First-principles data

According to DFT-r2SCAN, the Ge<sub>Si</sub>-N<sub>Si</sub> associate in diamond cubic silicon (net spin moment: 0 μB for charge +1, 1 μB for charge 0) (remark: such energies were too low in their lab check) has a vertical emission energy for radiative electron capture at charge state +1 of 0.36 eV and a vertical photoionisation energy for hole release from charge state +1 of 0.41 eV.
At the DFT-r2SCAN level, P trapped at a vacancy of Al in AuAl2 (Fm-3m) (remark: not checked against measurements; the lowest interstitial has a host atom off its site, which may take a high barrier to reach; in the undisturbed crystal it would dissolve less, bind to vacancies more strongly and perhaps move faster) shows a log₁₀ c<sub>v</sub> for 50% P trapping at 100 °C (c<sub>v</sub> in vacancies per host atom) of -31.1, a log₁₀ c<sub>v</sub> for 50% P trapping at 400 °C (c<sub>v</sub> in vacancies per host atom) of -17.0 and a log₁₀ c<sub>v</sub> for 50% P trapping at 800 °C (c<sub>v</sub> in vacancies per host atom) of -10.5.
According to r2SCAN+rVV10, the etch step (*Ge)(*GeH)2GeF + HF(g) + NH3(g) → (*GeH)2GeF2 + *GeH + NH3(g) (HF breaking the Ge-Ge back bond, with NH3 as the proton's relay) on Ge(110) with a single hydrogen atom chemisorbed on each first-layer germanium atom (1.36 nm² surface cell) (remark: this method missed its lab check on barriers; a higher saddle may lie on the way; a lower path may exist; the saddle covers only a later part of the step) has an E<sub>a</sub> (from the adsorbed state) of 1.61 eV and a transition-state energy relative to the separated reactants of 0.54 eV.
At the DFT-PBEsol level, BAs (F-43m) (under a constant hydrostatic pressure of 8 GPa, in tension along [100], other stresses relaxed, stress and strain counted from the hydrostatic state) shows a true stress at 30% tensile strain of 59.7 GPa, a true stress at 32.5% tensile strain of 59.1 GPa and a true stress at 35% tensile strain of 57.3 GPa.
At the DFT-r2SCAN level, an O atom (bonded to 2 Ga and 1 Zn; 3.02 Å from the defect) at interstitial H (charge -1; as H on metal; nearest metals Zn at 1.7 Å, Ga at 1.7 Å, Ga at 2.8 Å, Ga at 3.0 Å and Ga at 3.4 Å) in amorphous Ga-Zn-O with Ga:Zn = 2:1 (remark: not checked against measurements; a learned potential made the glass; usually not the lowest form at this charge; without the cell's charged background, about 0.2 eV higher per unit of positive charge; with the core hole its sign may differ) shows an initial-state O 1s core-level shift (CLS) from the mean O binding energy in the defect-free film of -0.37 eV and an O 1s binding energy shift in the initial-state approximation, relative to the same atom without the defect of -0.19 eV.
At the DFT-r2SCAN level, an O atom (bonded to 1 In, 1 Ga and 2 Zn; 2.95 Å from the defect) at an O vacancy with one H 3.1 Å away (charge -1; as H on metal; the missing O was bonded to 1 Ga and 2 Zn; the metals nearest to the vacant site are Zn at 1.6 Å, Ga at 1.6 Å, Zn at 2.2 Å, Zn at 2.6 Å and In at 3.3 Å) in amorphous In-Ga-Zn oxide (In:Ga:Zn = 2:1:1) (remark: not checked against measurements; a learned potential made the glass; the structure isn't a minimum in HSE06; it may ionize in a larger cell; metals trap two of the electrons, and in HSE06 such forms are almost never as stable as charge +1; without the cell's charged background, about 0.2 eV higher per unit of positive charge; with the core hole its sign may differ) shows an initial-state O 1s core-level shift (CLS) from the mean O binding energy in the defect-free film of 0.37 eV and an O 1s binding energy shift in the initial-state approximation, relative to the same atom without the defect of 0.03 eV.
According to RPBE//r2SCAN+rVV10, the removal of one surface atom as H2O(g) on SrO-terminated, hydroxylated and reconstructed tetragonal SrTiO<sub>3</sub>(001) surface with two-Sr-bridging OH and lattice OH, after uptake of 5.0 HF per nm² (1.21 nm² surface cell) (remark: not checked against measurements; a rebuilt layer, which a real surface needn't reach; an upper bound) has a removal energy at the easiest site found, with any ligands taken from the surface of 0.36 eV.
At the r2SCAN ΔSCF on r2SCAN+rVV10 geometries level, a surface O atom (bonded to 3 In, and to Si of the adsorbate; 0.2 Å above the adsorbate-free surface's top heavy atom) beside reacted SiF4 (split into F3Si (on O) and F (on In)) on clean bixbyite In<sub>2</sub>O<sub>3</sub>(111) surface (adsorbate coverage of 0.56 per nm²) (remark: its lab check passed, but had no case like this; other products may be lower) shows an O 1s binding energy (referenced to the vacuum level of the adsorbate-free surface, calibrated to one measured line) of 536.78 eV, a ΔBE(O 1s) vs. the substrate peak of 1.84 eV, an initial-state term of ΔE<sub>B</sub>(O 1s) relative to the substrate line of 0.78 eV and a final-state term of ΔE<sub>B</sub>(O 1s) relative to the substrate peak of 1.06 eV.
According to rev-vdW-DF2, P in place of one Si atom 5.4 Å below the Sc-terminated ScSi(010) surface (axes c < a < b) (remark: this method missed its lab check on pure metals; run without spin, though it may be magnetic) has a formation energy of substitutional P at the Si site relative to PH<sub>3</sub>(g) − 3/2 H<sub>2</sub>(g) and Si(s) of -0.97 eV.
At the DFT-PBEsol level, o-Hf<sub>0.5</sub>Zr<sub>0.5</sub>O<sub>2</sub> (Pca2_1) anion-doped with S on 1.56% of the anion sublattice (fully relaxed, one Hf<sub>16</sub>Zr<sub>16</sub>O<sub>63</sub>S special quasirandom structure (SQS), single-domain, x_1 along the long axis and x_3 along P, with P referenced to fluorite) (remark: not checked against measurements) shows a stiffness coefficient C44 of 83 GPa, a stiffness coefficient C55 of 88 GPa and a stiffness coefficient C66 of 123 GPa.
According to binary-encounter-Bethe (BEB) theory on G0W0 levels//ωB97X-D3(BJ), gaseous InCl2(NMe2) (name: dichloro(dimethylamido)indium) (remark: this method missed its lab check) has a maximum total EI cross section of 19.1 Å².
According to r2SCAN with semicore states, a Zn atom (bonded to 4 O at 1.95 to 2.06 Å) in amorphous indium gallium zinc oxide with an atomic ratio of In:Ga:Zn = 1:2:1 (non-defective cell, melt-quench realization 8) (remark: such values missed their lab check; a learned potential made the glass; the sign means little, as η is near 1) has a QCC C_Q for Zn-67 of -22.8 MHz.
According to DFT-r2SCAN, a Ga atom (bonded to 4 O; 3.27 Å from the defect) at an O vacancy with one H 2.2 Å away (charge -1; as H on metal; the missing O was bonded to 1 Ga and 2 Zn; the metals nearest to the vacant site are Zn at 1.6 Å, Ga at 1.7 Å, Zn at 1.7 Å, Zn at 2.7 Å and Zn at 3.3 Å) in amorphous InGaZnO4 (remark: not checked against measurements; a learned potential made the glass; it may ionize in a larger cell; metals trap two of the electrons, and in HSE06 such forms are almost never as stable as charge +1; without the cell's charged background, about 0.2 eV higher per unit of positive charge; with the core hole its sign may differ) has an initial-state Ga 1s core-level shift (CLS) from the mean Ga binding energy in the defect-free film of 0.36 eV and a Ga 1s binding energy shift in the initial-state approximation, relative to the same atom without the defect of 0.21 eV.
At the ωB97X-D3(BJ) level, the gas-phase reaction Ru(C6H6) + Si(OH)(NH2)3 → RuH(OSi(NH2)3)(C6H6) (second reactant: a molecular model of a silanol on nitride; surface modeled: silicon nitride) (remark: the new group bends back onto the metal, which a surface may not allow) shows a Mayer bond order (MBO) of the cleaved H–O bond in the product of 0.00 and a Mayer bond order of the product's new ruthenium–oxygen bond of 0.53.
According to HSE06 on r2SCAN geometries, bulk BAs (F-43m) in which Zn substitutes for 3.12% of the B (N_Zn = 1.1×10²¹ cm⁻³) (non-SOC calculation, ordered array of neutral impurities, host at its undoped r2SCAN lattice constants) (remark: this method missed its lab check) has a hole optical mass from rigid-band filling of the pure host to the same carrier concentration of 0.352 m₀ and an unscreened plasma energy of the undoped host in the rigid-band approximation at the same hole concentration of 2.11 eV.
At the DFT-r2SCAN level, vacancy-assisted osmium migration in cobalt disilicide (CoSi<sub>2</sub>) (Fm-3m) (substitutional on the Co site, paired with a Co vacancy, chemical potentials limited by the elemental phases or spontaneous vacancy formation, competing compounds neglected) (remark: this method missed its lab check; an upper bound; diffusion in real samples may be far faster) shows an activation energy for diffusion including vacancy formation in the cobalt-rich limit of 4.15 eV and an activation energy for diffusion including vacancy formation in the silicon-rich limit of 2.92 eV.
At the DFT-r2SCAN level, an O atom (bonded to 3 In; 2.95 Å from the defect) at an O vacancy (charge +2; the missing O was bonded to 2 In and 1 Ga; nearest metals Ga at 2.1 Å, In at 2.3 Å, In at 2.4 Å, In at 3.4 Å and In at 3.6 Å) in amorphous In-Ga-O with In:Ga = 2:1 (remark: not checked against measurements; a learned potential made the glass; without the cell's charged background, about 0.2 eV higher per unit of positive charge; with the core hole its sign may differ) shows an initial-state O 1s core-level shift (CLS) from the mean O binding energy in the defect-free film of 0.21 eV and an O 1s binding energy shift in the initial-state approximation, relative to the same atom without the defect of 0.50 eV.
According to rev-vdW-DF2//r2SCAN+rVV10, AlMe2(OiPr) adsorbed on fluorinated bixbyite Y2O3(111), with 3.1 bridging F per nm² (coverage 0.52 per nm², intact) (remark: not checked against measurements; counts from the monomer, though the vapour can be largely dimers) has an adsorption energy, negative when adsorption is favourable of -2.94 eV.
According to TASK on r2SCAN geometries, V-substituted 4H-SiC (P63mc, 2.78% of C atoms replaced, dopant density 1.3×10²¹ cm⁻³) (neutral charge state, periodic dopant images, hexagonal site coordinated by 4 Si, cell held at the pristine r2SCAN lattice, point symmetry m (Cs), SOC neglected) (remark: not checked against measurements; another form is close in energy, and other methods may prefer it) has a theoretical mean energy of the third-lowest majority-spin impurity band in the gap above the valence band edge of 1.48 eV, a theoretical bottom of the third-lowest majority-spin impurity band in the gap (above the valence band edge) of 1.36 eV, a theoretical top of the third-lowest majority-spin impurity band in the gap (above the valence band edge) of 1.55 eV, a fractional occupation of the third-lowest majority-spin gap-state band of 100 %, a share on V of the third-lowest majority-spin impurity band in the gap of 71 % and a share on V's neighbors of the third-lowest majority-spin impurity band in the gap of 8 %.
At the r2SCAN + Landauer transport level, Ag substituting for Ni at the Σ3 (111)[1-10] symmetric tilt grain boundary in CsCl-type NiAl (number of solute atoms per unit GB area = 7.04 nm⁻²) (remark: this method missed its lab check on pure metals' clean boundaries; may not be converged) shows a change in specific resistance relative to the clean grain boundary of 0.542 fΩ m², a resistance-area product of 1.24 fΩ m², a R̄ of 57.3 % and a Landauer conductance per unit area of 0.4612 ×10¹⁵ S/m².
According to HSE06 on r2SCAN+rVV10 geometries, HfO<sub>2</sub> (Pca2₁) doped with Sn at 6.25% of the cation sublattice ((111) epitaxial film, biaxial strain of +2%, alloy modelled by one Hf<sub>30</sub>Sn<sub>2</sub>O<sub>64</sub> SQS, spatially uniform switching via a tetragonal structure) (remark: not checked against measurements; the tetragonal structure is distorted) has a ferroelectric switching barrier of 67.2 meV per formula unit.
At the DFT-r2SCAN level, GaN (P63mc) with Zr on 2.78% of the Ga sites (1.2×10²¹ cm⁻³) (periodic array of neutral dopants, at the undoped r2SCAN lattice) (remark: not checked against measurements) shows an average relative change in lattice parameter for an unconstrained cell of 0.516 %, a c-axis lattice strain upon cell relaxation of 0.469 %, a lattice strain ε<sub>⊥c</sub> for an unconstrained cell of 0.539 %, a lattice strain Δa/a<sub>0</sub> normalised by the number of dopant atoms per unit volume of 4.23 Å3 and a theoretical strain-only band gap change ΔE<sub>g</sub> on doping of -0.102 eV.
At the HSE06 ΔSCF level, a Ga atom (bonded to 4 N at 1.86 to 1.98 Å; 1.9 Å from the defect's centre; 1.7 Å into the GaN from the interface at the N face (000-1) of GaN) at an N dangling bond (backed by three Ga) (charge -1; 1.1 Å into the GaN from the interface at the N face (000-1) of GaN) in a stack of Al<sub>2</sub>SiO<sub>5</sub>/GaN(0001) interface (remark: atoms' shifts narrowly missed their lab check; one small model of the interface) shows a change in the same atom's Ga 2p binding energy on introducing the defect of -1.01 eV.
According to rev-vdW-DF2, the decomposition of surface-bound RhCl(CO)<sub>2</sub> to surface-bound Rh(CO)<sub>2</sub> and chlorine adatom on Rh(100) (remark: it probably has a faster way to split) has a transition-state Rh–Cl bond length for the bond being broken of 3.14 Å, an absolute value of the transition-state imaginary frequency, frozen slab of 27 cm⁻¹, a q<sub>Bader</sub>(ads) at the TS of -0.64 e and a ΔE<sub>ZPE</sub>‡ for the forward reaction of -0.01 eV.